- Y2GeSiO7 [Pm], -1% biaxial strain parallel to (001): MACE-MPA-0 (machine-learned potential) volume 14 Å³/atom
- cubic CdS [F-43m]: DFT (PBE) shear modulus (Hill average) 17.74 GPa, Young's modulus (Hill average) 47.99 GPa, elastic constant C11 67.62 GPa, elastic constant C12 47.73 GPa, elastic constant C44 26.12 GPa; vs expt.: CdS (P63mc): Young's modulus = 41 GPa (polycrystal, 298 K); CdS (hexagonal, P63mc): shear modulus = 15 GPa (polycrystal, 293 K)